Simulation summary

Formula, System, Method, Remark, Result
MgZnO2 (Pmc21) with 12.5% of the Zn sites occupied by Si (2.6×10²¹ cm⁻³), "ordered alloy, charge-neutral dopants repeated periodically, cell at the pristine-host r2SCAN lattice, dopant site symmetry m (Cs), spin-orbit omitted", TASK on r2SCAN geometries, not checked against measurements; the host is distorted throughout the cell; the valence band edge is ill-defined, calculated average energy of the dopant-induced band in the gap above Ev 2.48 eV; calculated lower edge of the impurity band (IB) in the bandgap relative to EV 2.04 eV; calculated in-gap impurity band maximum above the valence band edge 2.63 eV; in-gap impurity band (IB) occupancy 100 %; weight of the in-gap impurity states on the Si site 1 %; in-gap IB weight on the NN atoms of Si 2 %
β-Ga2O3 (C2/m) with Bi on 8.33% of the Ga sites (3.2×10²¹ cm⁻³), "periodic array of neutral dopants, site beside 6 O, at the undoped r2SCAN lattice, no spin-orbit coupling", DFT (r2SCAN), not checked against measurements, calculated average energy of the dopant-induced band in the gap above Ev 1.33 eV; calculated lower edge of the impurity band (IB) in the bandgap relative to EV 0.87 eV; calculated in-gap impurity band maximum above the valence band edge 1.48 eV; in-gap impurity band (IB) occupancy 100 %; weight of the in-gap impurity states on the Bi site 27 %; in-gap IB weight on the NN atoms of Bi 60 %
"0.781 at.% O-substituted Ge (Fd-3m, impurity density 3.4×10²⁰ cm⁻³)", "periodic array of neutral dopants, at the undoped r2SCAN lattice, site symmetry mm2, no spin-orbit coupling, conduction band edge taken at L", DFT (r2SCAN), "not checked against measurements; another form is close in energy, and other methods may prefer it; its carriers are neither clearly free nor bound; the valence band edge is ill-defined", calculated average energy of the dopant-induced band in the gap above Ev 0.15 eV; calculated lower edge of the impurity band (IB) in the bandgap relative to EV -0.10 eV; calculated in-gap impurity band maximum above the valence band edge 0.40 eV; in-gap impurity band (IB) occupancy 5 %; weight of the in-gap impurity states on the O site 3 %; in-gap IB weight on the NN atoms of O 34 %
"Sn-doped InGaZnO4 (R3m, 25% of Zn sites substituted, 3.1×10²¹ cm⁻³)", "Ga and Zn on separate crystal planes, periodically arranged neutral dopants, cell fixed to the undoped r2SCAN one, site point group m, spin-orbit interaction omitted", HSE06 on r2SCAN geometries, "not checked against measurements; the host is distorted throughout the cell; another form is close in energy, and other methods may prefer it; the valence band edge is ill-defined", calculated average energy of the dopant-induced band in the gap above Ev 2.66 eV; calculated lower edge of the impurity band (IB) in the bandgap relative to EV 1.63 eV; calculated in-gap impurity band maximum above the valence band edge 2.96 eV; in-gap impurity band (IB) occupancy 100 %; weight of the in-gap impurity states on the Sn site 33 %; in-gap IB weight on the NN atoms of Sn 45 %